Compound & Case & Theory & Remark & Result \\
\hline
thermal ALD of CoSi on Co/Si-terminated CoSi(100) using CpCo(CO)2 followed by Si$_2$H$_6$ & doses: 10 Pa for 2 s then 100 Pa for 10 s, with 5 s purges & a mean-field microkinetic model on rev-vdW-DF2 (worse than guessing on published processes) & this model missed its lab check; growth from the precursor alone may be false; the model has no sink for the precursor's carbon, so any that stays limits growth; self-limited growth, off the film's composition, with solid SiC favoured & net Co GPC at 400 °C 0.16 atoms/nm²; net Si GPC at 400 °C 0.31 atoms/nm² \\
thermal ALD of CoSi2 on Si-terminated CoSi2(111) from CoCp(CO)2, then SiH4 & doses: 10 Pa for 2 s then 100 Pa for 10 s, with 5 s purges & a mean-field microkinetic model on optB88-vdW//rev-vdW-DF2 (worse than guessing on published processes) & this model missed its lab check; growth from the precursor alone may be false; the model has no sink for the precursor's carbon, so any that stays limits growth; no growth of CoSi2, with solid SiC favoured; that may be false, as this functional puts deposition too far uphill; not yet steady & net Co GPC at 200 °C 0.0091 atoms/nm²; net Si GPC at 200 °C 0.018 atoms/nm² \\